According to LAK on r2SCAN geometries, an In atom (bonded to 5 O at 2.05 to 2.15 Å) in low-density amorphous structure of InGaZnO4 at 4.75 grams per cubic centimetre (quenched structure 6, no defects) (remark: such values missed their lab check, which had only other elements; a learned potential made the glass) has a ¹¹⁵In quadrupolar coupling constant C_Q of 160 MHz.